NbMo2 (space group I4/mmm), (110) surface, 11.2 Å film by r²SCAN -> surface energy per unit area 2.86 J m⁻²
HfCoIn5 (space group P4/mmm), Al substituting for In (12-fold site), 1 in 20 by r²SCAN -> a 4.448 Å, unit-cell parameter c 7.229 Å, doped-site bond distance d_avg, averaged over the 12 nearest neighbours 3.077 Å, relative change in volume per atom -1.216 %
alpha-Si3N4, Re substituting for Si (site 1 of 2), sublattice concentration 1/12 by BLYP -> total spin magnetic moment of the cell 1 Bohr magnetons, largest local magnetic moment (spin contribution) 0.370 Bohr magnetons
CrAlF6 (space group R-3), neutral Al vacancy, 32-atom cell by GGA-PBEsol -> total spin magnetic moment of the cell 9 Bohr magnetons, largest local magnetic moment (spin contribution) 2.489 Bohr magnetons
Co1 Ni3 Pt4 Si8 (space group Pm), Zn substituting for Pt (site 1 of 4), sublattice concentration 1/8 by HSE -> electronic density of states near the Fermi level (within about 0.4 eV) 0.202 states/eV per atom
MgSiO3 post-perovskite, Cd substituting for Mg, sublattice concentration 1/6 by HSE -> a 2.701 Å, lattice parameter b 9.247 Å, unit-cell parameter c 6.689 Å, doped-site bond distance d_avg, averaged over the 8 nearest neighbours 2.284 Å, relative change in volume per atom 3.395 %
Bi2 Se2 Te1 (space group Immm), (100) slab, film 6.4 angstroms in thickness by DFT-LDA -> electron work function 5.32 eV
Ga3 Ir4 Ni1 Y2 (space group C222), Au substituting for Ir (site 1 of 3), sublattice concentration 1/12 by r²SCAN -> substitutional energy 0.12 eV